Computed values

Within DFT-r2SCAN, rhombohedral SnGeSSe [R3m] (remark: doubtful) is found to have an electron band mass of 0.27 m0. tetragonal ZrAl2BaO6 [P4/mmm] was studied in SCAN, where its electron band mass equals 0.65 m0. Within DFT-PBEsol, rhombohedral AlGaSc2O6 [R3] is found to have an electron band mass of 2.34 m0. orthorhombic Sn2ScKO6 [Pmm2] was studied in DFT-PBEsol, where its electron band mass equals 0.29 m0. Within AM05, hexagonal GaInAg2O4 [P-6m2] is found to have an electron band mass of 0.28 m0. Within DFT-PBEsol, tetragonal La2ZnO4 [I4/mmm] is found to have an electron band mass of 0.56 m0. Within PBE+D3(BJ), Ga2B4N3P3 [Amm2] is found to have an electron band mass of 0.57 m0. A nanosheet of GaIn2Sb3Se9 was studied in DFT-PBE (remark: doubtful), where its electron band mass equals 0.14 m0. Within DFT-r2SCAN, trigonal Zn2CdMgO4 [P3m1] is found to have an electron band mass of 0.21 m0. Within DFT-PBE, tetragonal Al2GaScN4 [P-42m] is found to have an electron band mass of 0.29 m0. Within DFT-PBEsol, a sheet of GeBiSbTe4 (+1% biaxial strain in its plane) is found to have an electron band mass of 0.09 m0. pyrochlore bismuth stannate [Fd-3m] (ε_[001] = +1%, uniaxial) was studied in DFT-PBE, where its electron band mass equals 0.39 m0. Within DFT-PBE, cubic TaBiSn2O6 [Fm-3m] is found to have an electron band mass of 0.31 m0. Within PBE+D3, wurtzite aluminum antimonide (+2.25% biaxial (0001) strain at constant perpendicular cell length) is found to have an electron band mass of 0.15 m0. As measured, unstrained AlSb (zincblende, F-43m) has an electron mass of 0.39 m_e. monoclinic GePtS2Se2 [P2/m] was studied in rVV10 (remark: doubtful: the gap is so narrow that the bands may be inverted), where its electron band mass equals 0.13 m0. Within DFT-PBE, In2GaAl3N6 [Cm] (-3.6% biaxial strain in the (001) plane) is found to have an electron band mass of 0.21 m0. SiWO5 [I4mm] was studied in DFT (LDA) (remark: doubtful), where its electron band mass equals 1.07 m0. ZrCl4 [P2/c] (+1.2% shear strain between [001] and [010]) was studied in DFT (LDA), where its electron band mass equals 2.21 m0. Within DFT (LDA), fluorite titanium dioxide [Fm-3m] is found to have an electron band mass of 0.64 m0. In experiments on TiO2 (anatase, I41/amd), the electron mass is 1 m_e (smallest effective mass, slightly oxygen-deficient). Within DFT-PBE, tetragonal ZrAl2PbO6 [P4/mmm] is found to have an electron band mass of 0.71 m0. rhombohedral NbCu3Se3S [R3m] was studied in PBE+D3(BJ)-ATM, where its electron band mass equals 1.11 m0. orthorhombic Ti2PbSrO6 [Pmm2] (shear strain of +1.5% between the [001] and [100] directions) was studied in DFT-PBEsol (remark: doubtful), where its electron band mass equals 0.68 m0. tetragonal PbZrBa2O6 [P4/mmm] (ε_[001] = +3%, uniaxial) was studied in DFT-PBEsol (remark: doubtful: the gap is so narrow that the bands may be inverted), where its electron band mass equals 0.18 m0. trigonal AlGa2P3 [P3m1] was studied in DFT-PBEsol, where its electron band mass equals 0.36 m0. Within DFT-PBE, hexagonal ZnHgS2 [P63mc] is found to have an electron band mass of 0.06 m0. Li2TiMoO6 [R3] (-1.5% biaxial strain in the (11-20) plane) was studied in DFT-PBE (remark: doubtful), where its electron band mass equals 1.50 m0. Al4Cl7 [R-3m] (at 4 GPa) was studied in DFT-r2SCAN, where its electron band mass equals 1.09 m0. Within DFT-PBEsol, orthorhombic SnHfO4 [Cmmm] (ε_[010] = +1%, uniaxial) is found to have an electron band mass of 0.33 m0. monoclinic Ge3Si13 [Cm] (uniaxial strain ∥ [100]: +2%, transverse dimensions constant) was studied in DFT-PBE (remark: doubtful), where its electron band mass equals 0.31 m0. Within DFT (LDA), hexagonal B2NP [P-6m2] is found to have an electron band mass of 0.29 m0. Within DFT-PBEsol, orthorhombic tridymite (silica) [C2221] (ε_[010] = +1.5%, uniaxial) is found to have an electron band mass of 0.56 m0. In the lab, SiO2 (amorphous) shows an electron mass of 0.5 m_e (film, tunnelling effective mass, thermally grown thin oxide, Fowler-Nordheim tunnelling). Within DFT-PBE, orthorhombic SnTiCa2O6 [Amm2] is found to have an electron band mass of 0.68 m0.